With r2SCAN on r2SCAN+rVV10 geometries, we obtain for reacted InMe3 (split into CH3In (on Ni and Si) and 2 × CH3 (on Si)) on bare Pnma-NiSi(010) (shortest cell edge along b) (coverage 0.89 per nm²) (remark: the thin slab distorts; the surface is metastable, as it has a lower form; other products may be lower) a work function (WF) of the surface with the adsorbed species of 4.25 eV. Calculations on Mg₃Ba₂Si₄ (space group C2/m) (r2SCAN structure, axes b < a < c) with PBEsol + Boltzmann transport with a constant mean free path (remark: the same calculation in r2SCAN missed its lab check; a component's sign depends on the scattering that is assumed) yield an ordinary Hall coefficient R0 in the weak-field limit at 295 K, averaged over directions (negative for electron-like carriers) of 4.77 ×10⁻¹⁰ m³/C. Calculations on the Rh(CO)₄/Rh(111) adsorption system with optB88-vdW//rev-vdW-DF2 (remark: the same calculation in rev-vdW-DF2 missed its lab check; a ligand is bound by another atom than usual) yield a ΔEf [Rh(s), CH₄(g), H₂O(g), H₂(g) reference] of 4.33 eV. Calculations on a B atom (in BH2; bonded to 2 H, and to O of the surface) of reacted BH3 (split into BH2 (on O) and H (on Si)) on amorphous SiO2 with 4.1 OH per nm² (coverage 0.69 per nm²) with r2SCAN on r2SCAN+rVV10 geometries (remark: one small patch, and a learned potential made the glass; the surface is metastable, as it has a lower form; other products may be lower) yield an atoms-in-molecules (AIM) charge on B in the ground state of 2.02 e, a Bader charge of B with the core hole (hole charge included) of 0.68 e and a gain in QTAIM electron population of the adsorbate due to the core hole (exaggerates the charge transfer) of 0.63.